DFT results

At the r²SCAN+rVV10 level, the (100) surface of polar orthorhombic (Pca21) Hf0.5Zr0.5O2 (polar axis c, with water at a chemical potential of -1.0 eV from a free molecule's energy at 0 K, lowest termination found) (remark: not checked against measurements) shows a water coverage of 3.9 H2O per nm². At the r²SCAN+rVV10 level, the (111) surface of non-polar orthorhombic (Pbcn) HfO2 (with water at a chemical potential of -1.0 eV from a free molecule's energy at 0 K, lowest termination found) (remark: not checked against measurements) shows a water coverage of 8.3 H2O per nm².